DFT results

Crystal, Symmetry, System, Theory, Remark, Substitution energy E_sub [eV]
Mo4NiCuAl10, Pmmm, "Sn substituting for Al (next to 6 Al, 2 Cu and 4 Mo), 1 in 20", DFT (PBEsol), -, 0.73
Hf2TiCN2, "P-3m1, #164", "Zr incorporated on the Hf sublattice (ZrHf), 1 in every 8 substituted", r2SCAN meta-GGA, -, 0.22
La2Pd4InSi3, "P-4m2, #115", "Au incorporated on the Pd sublattice (AuPd) (site 3 of 3), 1 in every 16 substituted", r²SCAN+SOC, doubtful: it includes the strain energy of another functional's geometry, 0.34
Sc4BiAsSe2, "P2/m, #10", "S incorporated on the Se sublattice (SSe) (site 2 of 2), 1 in every 8 substituted", DFT (PBEsol), -, -0.70
HfNb2Ti3C6, "C2/m, #12", "B incorporated on the C sublattice (BC) (site 2 of 2), 1 in every 18 substituted", r²SCAN+SOC, doubtful: it includes the strain energy of another functional's geometry, 0.74
CsMnCl3, "Pm-3m, #221", "Sr incorporated on the Mn sublattice (SrMn), 1 in every 8 substituted", r2SCAN meta-GGA, -, -3.15
T′-La4Ni3O8, -, "P incorporated on the Ni sublattice (PNi) (site 2 of 2), 1 in every 6 substituted", HSE06 hybrid DFT, doubtful: it includes the strain energy of another functional's geometry, -2.04
Cr3Si-type Nb3Al, -, "Zn incorporated on the Nb sublattice (ZnNb), 1 in every 24 substituted", PET-OMat-S (machine-learned potential), -, 0.15
Pt7Pd, "Fm-3m, #225", "Au incorporated on the Pt sublattice (AuPt) (next to 12 Pt), 1 in every 28 substituted", DFT (PBEsol), -, 0.40
AgAlO2, "P6_3/mmc, #194", "Cu incorporated on the Ag sublattice (CuAg), 1 in every 8 substituted", rev-vdW-DF2, doubtful: it includes the strain energy of another functional's geometry, -0.21
NbAs2, "C2/m, #12", "Li incorporated on the As sublattice (LiAs) (8-fold site), 1 in every 24 substituted", TM, doubtful: it includes the strain energy of another functional's geometry, 2.47
HgZn6Te7, "P1, #1", "As incorporated on the Te sublattice (AsTe) (site 1 of 7), 1 in every 14 substituted", mBEEF, doubtful: it includes the strain energy of another functional's geometry, 1.06
Ca2Pd3Si, "R-3m, #166", "As incorporated on the Si sublattice (AsSi), 1 in every 4 substituted", r2SCAN meta-GGA, -, -0.16
Ca3RhZn3, "P-1, #2", "Sr incorporated on the Ca sublattice (SrCa) (8-fold site), 1 in every 12 substituted", PET-OMat-S (machine-learned potential), -, 0.22
Si4CGe3, "I-42m, #121", "B incorporated on the C sublattice (BC), 1 in every 8 substituted", HSE06 hybrid DFT, doubtful: it includes the strain energy of another functional's geometry, 0.27
yuanjiangite (AuSn), -, "Ru incorporated on the Au sublattice (RuAu), 1 in every 16 substituted", MACE-MPA-0 (machine-learned potential), -, 0.31
FeCo5Ga2, "I4/mmm, #139", "Ge incorporated on the Ga sublattice (GeGa), 1 in every 8 substituted", r2SCAN meta-GGA, -, 0.47
Zr5GaSn3, P63/mcm, "Ta substituting for Zr (8-fold site), 1 in 20", DFT (PBEsol), -, 0.94
Nb3Ir, "Pm-3n, #223", "Lu incorporated on the Nb sublattice (LuNb), 1 in every 24 substituted", HSE06 hybrid DFT, doubtful: it includes the strain energy of another functional's geometry, 1.05
Sn2BiTaO6, R3, "Ga substituting for Sn (site 2 of 2), 1 in 8", HSE06 hybrid DFT, doubtful: it includes the strain energy of another functional's geometry, 0.65
Pd12AgSn3, "P4/mmm, #123", "Cd incorporated on the Sn sublattice (CdSn) (site 1 of 2), 1 in every 6 substituted", DFT (PBEsol), -, 1.09
C15 NbCo2, -, "Rh incorporated on the Co sublattice (RhCo), 1 in every 16 substituted", r²SCAN+rVV10, -, -0.29
Ca2Au4AgAl3, "C222, #21", "Hg incorporated on the Al sublattice (HgAl) (5-fold site), 1 in every 9 substituted", PET-MAD-S 1.6 (machine-learned potential), -, 0.86
Pt5InBi, "P4/mmm, #123", "Cd incorporated on the Bi sublattice (CdBi), 1 in every 4 substituted", r²SCAN+SOC, -, -0.13